DFT results

[DFT (r2SCAN)] AsGa2In2Sb3 (space group #115), constrained to the In2Al2AsSb3 lattice: mean nearest-neighbour distance = 2.674 Å, ⟨dNN⟩ (Ga site, 4-fold coordination) = 2.676 Å
[DFT (r2SCAN)] Mn2P2Sr (space group #69): magnetic moment per atom = 0.8 μ_B/atom
[BEEF-vdW] Hg3SSe2 (space group #15): formation enthalpy = -0.1 eV per atom
[optPBE-vdW] BeHg3Se2Te2 (space group #160): calculated band gap = 0.0 eV
[GFN1-xTB (tight binding)] OTi6 (space group #162), [11-20] axis strained uniaxially by -2%: E_strained − E_unstrained = 2.856 meV per atom, uniaxial tensile stress (negative in compression) = -3.318 GPa
[PET-MAD-S 1.6 (machine-learned potential)] CdCu2GeSe2Te2 (space group #42): lowest optical phonon frequency at Γ (imaginary shown as negative) = 43.67 cm^-1, direction-averaged lattice contribution to the thermal conductivity at 300 K = 3.569 W/(m K), isotopically pure lattice thermal conductivity κ_pure at 300 K, averaged over x, y and z = 3.623 W/(m K)
[DFT (r2SCAN)] AgAu2Zn (space group #123), 6 GPa: unit-cell edge length a = 2.972 Å, crystallographic density Dx = 14.87 g/cm³, mean nearest-neighbour distance = 2.714 Å, minimum distance from Ag to its nearest neighbors = 2.868 Å, longest center-to-vertex distance in the Ag coordination polyhedron = 2.972 Å, relative volume change = -4.029 %
[DFT (r2SCAN)] Ba2CaCuSr (space group #123): ρ0λ along c = 31.53 10⁻¹⁶ Ω m²
[optB88-vdW] GaInS2 (space group #166) (remark: without LO-TO splitting): highest Γ-point phonon frequency = 276 cm^-1
[hybrid DFT (HSE06)] HfNi4 (space group #87): calculated band gap = 0.0 eV
[DFT (PBEsol)] As3BiTl4 (space group #38): DOS within ~0.2 eV of EF = 0.174 states/eV per atom, Voigt–Reuss–Hill shear modulus = 13.42 GPa, E_Hill = 36.25 GPa, Poisson's ratio from the Hill-averaged bulk and shear moduli = 0.351, polycrystalline longitudinal elastic wave velocity vl = 2.712 km/s, polycrystalline transverse sound velocity = 1.300 km/s
[hybrid DFT (HSE06)] Cd4SSe3 (space group R3m), -2% biaxial strain in the (0001) plane: calculated band gap = 1.5 eV
[DFT (r2SCAN)] Pd7Tl (space group #139): formation enthalpy = -0.1 eV per atom
[PET-OMat-S (machine-learned potential)] InTi2W (space group #123): formation enthalpy = -0.2 eV per atom
[hybrid DFT (HSE06)] At4CsFr3 (space group #229): calculated band gap = 3.5 eV
[DFT (PBEsol)] NiRu2Y3 (space group #123): c33 = 192.1 GPa, c44 = 38.83 GPa, Drude plasma energy ħω_p averaged over directions = 4.402 eV, ħω_p,ab = 3.965 eV, ħω_p,c = 5.168 eV, (ρλ)_avg over directions = 16.28 10⁻¹⁶ Ω m²
[hybrid DFT (HSE06)] PtV8 (space group #139): calculated band gap = 0.0 eV
[optB88-vdW] wurtzite GaAs (space group P63mc), -1.5% biaxial strain in the (11-20) plane: calculated band gap = 0.5 eV; vs experimental value: unstrained GaAs (phase not stated): band gap = 1.42 eV (crystalline material)
[r²SCAN+D3(BJ)-ATM] CGe3Si2 (space group #44): calculated band gap = 0.0 eV
[DFT (r2SCAN)] CdCu2PbS2Se2 (space group #5), sheared by +3.6% between the [010] and [100] axes: lowest optical phonon frequency at Γ (imaginary shown as negative) = 54.26 cm^-1
[r²SCAN+D3(BJ)] 1T-Se2Ta (space group #164), [1-100] axis strained uniaxially by +2% (remark: without LO-TO splitting): highest Γ-point phonon frequency = 265 cm^-1
[DFT (r2SCAN)] AuPd4 (space group #71), (010) in-plane biaxial strain of +1%: unit-cell edge length a = 2.835 Å, b-axis lattice constant = 3.851 Å, cell length c = 14.17 Å, crystallographic density Dx = 13.36 g/cm³, mean nearest-neighbour distance = 2.771 Å, minimum distance from Pd to its nearest neighbors = 2.759 Å
[hybrid DFT (HSE06)] Cl4Cs2Sr (space group #139): calculated band gap = 6.1 eV
[mBEEF] Al3Hf2Ta2 (space group #191): DOS within ~0.2 eV of EF = 0.664 states/eV per atom